Calculated properties

According to SevenNet-l3i5 (machine-learned potential), Cs3TeO3F3 [R3] (remark: without LO-TO splitting) has a highest-frequency Γ mode without LO–TO splitting of 735 cm^-1.

According to MACE-MPA-0 (machine-learned potential), Sn3Ge3S2Te4 [#6] (remark: without LO-TO splitting) has a highest-frequency Γ mode without LO–TO splitting of 207 cm^-1.

At the SevenNet-l3i5 (machine-learned potential) level, Mg4Zn3Se5Te2 [#160] (remark: without LO-TO splitting) shows a highest-frequency Γ mode without LO–TO splitting of 267 cm^-1.

According to MACE-MPA-0 (machine-learned potential), Rb5AgO2Te [#123] (remark: without LO-TO splitting) has a highest-frequency Γ mode without LO–TO splitting of 504 cm^-1.

According to PET-OMat-S (machine-learned potential), La2PdPtGe2N2 [#115] (remark: without LO-TO splitting) has a highest-frequency Γ mode without LO–TO splitting of 606 cm^-1.

At the MACE-MPA-0 (machine-learned potential) level, Sr4Cu4TeSSe4 [#2] (remark: without LO-TO splitting) shows a highest-frequency Γ mode without LO–TO splitting of 294 cm^-1.

According to PET-OMat-S+D3(BJ) (machine-learned potential), In2SSeTe [#6] (remark: without LO-TO splitting) has a highest-frequency Γ mode without LO–TO splitting of 324 cm^-1.

At the MACE-MPA-0 (machine-learned potential) level, Hf2MnNi2 [#71] (remark: without LO-TO splitting) shows a highest-frequency Γ mode without LO–TO splitting of 251 cm^-1.

At the SevenNet-l3i5 (machine-learned potential) level, Re3Si [#225] (remark: without LO-TO splitting) shows a highest-frequency Γ mode without LO–TO splitting of 266 cm^-1.

At the MACE-MPA-0 (machine-learned potential) level, RuNi3Al4 [P4/mmm] (remark: without LO-TO splitting) shows a highest-frequency Γ mode without LO–TO splitting of 352 cm^-1.

According to HSE06 hybrid DFT, C15 YNi2 (remark: without LO-TO splitting) has a highest-frequency Γ mode without LO–TO splitting of 258 cm^-1.

According to PET-OMAD-S (machine-learned potential), Ge3SeTe2 [Immm] (remark: without LO-TO splitting) has a highest-frequency Γ mode without LO–TO splitting of 147 cm^-1.

At the EAM (force field) level, Ti4CoAg [P4/mmm] (remark: doubtful: it relaxed to a cell whose proportions differ from the given one's by over 8%; without LO-TO splitting) shows a highest-frequency Γ mode without LO–TO splitting of 285 cm^-1.

According to DFT (PBEsol), NbAuMg [P63/mmc] (remark: without LO-TO splitting) has a highest-frequency Γ mode without LO–TO splitting of 295 cm^-1.

According to EAM (force field), Fe5Co4Ni [P4/mmm] (remark: without LO-TO splitting) has a highest-frequency Γ mode without LO–TO splitting of 286 cm^-1.

At the MACE-MPA-0 (machine-learned potential) level, LaMnIrP2 [F222] (remark: without LO-TO splitting) shows a highest-frequency Γ mode without LO–TO splitting of 323 cm^-1.

At the PET-OMat-S (machine-learned potential) level, MnPdN2 [#122] (remark: without LO-TO splitting) shows a highest-frequency Γ mode without LO–TO splitting of 839 cm^-1.

According to PET-OMAD-S (machine-learned potential), Y4Al3N7 [R3m] (remark: without LO-TO splitting) has a highest-frequency Γ mode without LO–TO splitting of 663 cm^-1.

At the PET-OMat-S (machine-learned potential) level, IrCo3Ag3Cu [#115] (remark: without LO-TO splitting) shows a highest-frequency Γ mode without LO–TO splitting of 228 cm^-1.

At the r2SCAN meta-GGA level, Lu3NbO7 [#62] (remark: without LO-TO splitting) shows a highest-frequency Γ mode without LO–TO splitting of 916 cm^-1.

At the PET-MAD-S 1.6 (machine-learned potential) level, Ag3In5 [#8] (remark: without LO-TO splitting) shows a highest-frequency Γ mode without LO–TO splitting of 148 cm^-1.

According to DFT (PBEsol), Lu6Se5 [#12] (remark: without LO-TO splitting) has a highest-frequency Γ mode without LO–TO splitting of 205 cm^-1.

At the SevenNet-0+D3(BJ) (machine-learned potential) level, La2ScAlO6 [#12] (remark: without LO-TO splitting) shows a highest-frequency Γ mode without LO–TO splitting of 709 cm^-1.

According to DFT (PBEsol), K3InF6 [I4/m] (remark: without LO-TO splitting) has a highest-frequency Γ mode without LO–TO splitting of 488 cm^-1.

According to r2SCAN+D3(BJ), C28H16S2 [P21/c] (at 1.5 GPa) (remark: without LO-TO splitting) has a highest-frequency Γ mode without LO–TO splitting of 3279 cm^-1.

According to rVV10, C2H6Zn [#14] (at 8 GPa) (remark: without LO-TO splitting) has a highest-frequency Γ mode without LO–TO splitting of 3119 cm^-1.

According to PET-OMat-S (machine-learned potential), Mg3La3RuPd2 [#189] (remark: without LO-TO splitting) has a highest-frequency Γ mode without LO–TO splitting of 259 cm^-1.

According to MACE-MPA-0 (machine-learned potential), Sc2MnNi2 [#71] (remark: not the ground state; without LO-TO splitting) has a highest-frequency Γ mode without LO–TO splitting of 230 cm^-1.

According to PET-OMat-S (machine-learned potential), Pt5CoAl4 [P4/mmm] (remark: without LO-TO splitting) has a highest-frequency Γ mode without LO–TO splitting of 329 cm^-1.

According to DFT-LDA, FePt4Zn [P4/mmm] (remark: without LO-TO splitting) has a highest-frequency Γ mode without LO–TO splitting of 267 cm^-1.

At the DFT (PBEsol) level, La5Cu4Al [#123] (remark: without LO-TO splitting) shows a highest-frequency Γ mode without LO–TO splitting of 218 cm^-1.

According to r2SCAN+D3(BJ), C24H18N6 [#2] (at 0.5 GPa) (remark: without LO-TO splitting) has a highest-frequency Γ mode without LO–TO splitting of 3296 cm^-1.